DFT results

formula & space group & functional & volume [Å³/atom] \\
\hline
trigonal SrMg2Si2 & P-3m1, No. 164 & PET-OMAD-S (machine-learned potential) & 25 \\